Ca3La2N4 (Cm) | DFT-r2SCAN | calculated smallest direct band-gap energy E<sub>g</sub>,dir 0.34 eV
Pd<sub>9</sub>Pb (P4/mmm), (113) surface | DFT-r2SCAN | surface formation energy 1.4 J m⁻²
W<sub>2</sub>Re<sub>10</sub>C<sub>7</sub> (R-3m) | DFT-r2SCAN | magnetic moment 0.0 Bohr magnetons per atom
NaZnBi<sub>6</sub> (C2/m) | DFT-r2SCAN | magnetic moment 0.0 Bohr magnetons per atom